AlZr5Sb3 (space group P63/mcm), Sn_{Al} center, 1/4 substitution
functional: LDA
density of states within about 0.4 eV of the Fermi level: 0.484 states/eV per atom

Sc2AgZn (space group P4/mmm), Ta substituting for Sc, 1 in 16
functional: HSEsol
density of states within about 0.4 eV of the Fermi level: 0.553 states/eV per atom

Bi3GaAg3S8 (space group R-3m), neutral Ag_{S} center (6-fold site), 30 atoms/cell
functional: r²SCAN
density of states within about 0.4 eV of the Fermi level: 0.220 states/eV per atom

La8As3P3N (space group R-3m), Se substituting for P, 1 in 6
functional: r²SCAN
density of states within about 0.4 eV of the Fermi level: 0.569 states/eV per atom

Ba3TaSn2O9 (space group P4/mmm)
functional: HSE06
density of states within about 0.4 eV of the Fermi level: 0.065 states/eV per atom

Co7Cu (space group Fm-3m)
functional: PBEsol
density of states within about 0.4 eV of the Fermi level: 1.165 states/eV per atom
spin polarisation near the Fermi level: -65.52 %
largest spin moment on one atom: 1.655 μB

Ba2Pt5Si (space group I4mm), Ga substituting for Si, 1 in 4
functional: r²SCAN+SOC
density of states within about 0.4 eV of the Fermi level: 0.389 states/eV per atom

Ga3AlN2P2 (space group R3m), C substituting for N (next to 4 Ga), 25% C
functional: HSE06
density of states within about 0.4 eV of the Fermi level: 0.123 states/eV per atom